Rb2PaOs3O12 in C2, 189Os Mössbauer spectrum / r2SCAN meta-GGA / mean isomer shift against a source of ¹⁸⁹Ir -0.61 mm/s
monoclinic B₅Ca₂Os₃ in C2, Os-189 Mossbauer data / r2SCAN meta-GGA / mean isomer shift against a source of ¹⁸⁹Ir -0.52 mm/s
orthorhombic GeOsS in Pmn2₁, Os-189 Mossbauer data / r2SCAN meta-GGA / mean isomer shift against a source of ¹⁸⁹Ir 0.76 mm/s
tetragonal Ga₁₀Os₃Tm₂ in P4/mbm, Os-189 Mossbauer data / r2SCAN meta-GGA / mean isomer shift against a source of ¹⁸⁹Ir 0.69 mm/s
K2UOs3O12 in C2, 189Os Mössbauer spectrum / r2SCAN meta-GGA / mean isomer shift against a source of ¹⁸⁹Ir -0.35 mm/s
GdOs2 in P63/mmc, 189Os Mössbauer spectrum / r2SCAN meta-GGA / mean isomer shift against a source of ¹⁸⁹Ir -1.40 mm/s
monoclinic Os₃H₂C₈O₈S₂ in C2/c, Os-189 Mossbauer data / r2SCAN+rVV10 / mean isomer shift against a source of ¹⁸⁹Ir -0.09 mm/s
orthorhombic B₄Os₅Sc₂ in Pbam, Os-189 Mossbauer data / r2SCAN meta-GGA / mean isomer shift against a source of ¹⁸⁹Ir 0.27 mm/s
monoclinic Cr₂Ir₃Os₃ in Pm, Os-189 Mossbauer data / r2SCAN meta-GGA / mean isomer shift against a source of ¹⁸⁹Ir -0.80 mm/s
tetragonal BeOs₄Ti₅ in P4/mmm, Os-189 Mossbauer data / r2SCAN meta-GGA / mean isomer shift against a source of ¹⁸⁹Ir -1.15 mm/s
Zr6Os7Al16 in Fm-3m, 189Os Mössbauer spectrum / r2SCAN meta-GGA / mean isomer shift against a source of ¹⁸⁹Ir -0.49 mm/s
triclinic Cl₆H₄NOs in P1̄, Os-189 Mossbauer data / r2SCAN+rVV10 / mean isomer shift against a source of ¹⁸⁹Ir 0.14 mm/s